Calculated properties

When ordered Sc<sub>0.5</sub>Al<sub>0.5</sub>N (P4/mmm, tetragonal) is calculated with PBE (remark: doubtful: it includes the strain energy of another functional's geometry), the ScN–AlN mixing energy (Fm-3m endmembers as reference) is 186.5 meV/atom.